{"compound": "Fe₅Ni₆Ga", "space_group": "No. 12", "method": "MACE-MPA-0 (machine-learned potential)", "cell volume per atom [Å³/atom]": 11.6}
{"compound": "Rh4NiAl5", "space_group": "P4/mmm", "method": "HSE06", "density of states within about 0.2 eV of the Fermi energy [states/eV per atom]": 0.222}
{"compound": "FeNi2Te4", "space_group": "C2/m", "system": "+1% biaxial strain in the (100) plane", "method": "HSE06", "remark": "doubtful", "magnetic moment [μ_B/atom]": 0.16}
{"compound": "Ti₃S", "space_group": "No. 182", "method": "SevenNet-0 (machine-learned potential)", "remark": "doubtful: it relaxed to a cell whose proportions differ from the given one's by over 8%", "cell volume per atom [Å³/atom]": 16.8}
{"compound": "Cs₂PdMgBr₆", "space_group": "No. 139", "method": "PBEsol", "hole effective mass (harmonic mean over directions) [m₀]": 2.262, "median optical excitation energy [eV]": 3.026}
{"compound": "In₃Al₃Sb₂As₄", "space_group": "No. 156", "method": "r2SCANh", "calculated min. direct gap [eV]": 0.983, "median optical excitation energy [eV]": 4.516}
{"compound": "ZnRhCo₂C", "space_group": "No. 123", "method": "SevenNet-0 (machine-learned potential)", "elastic modulus C44 [GPa]": 40.99, "isotropic Poisson ratio (VRH)": 0.350, "longitudinal sound velocity vl (polycrystalline) [km s⁻¹]": 5.780, "isotropic aggregate VS [km s⁻¹]": 2.776, "Debye temperature (elastic) [K]": 414.7}
{"compound": "Fe₄Ni₃", "space_group": "No. 139", "method": "r²SCAN", "remark": "doubtful: two programs disagree under PBEsol", "electron spin polarization in an energy window around EF [%]": -65.79}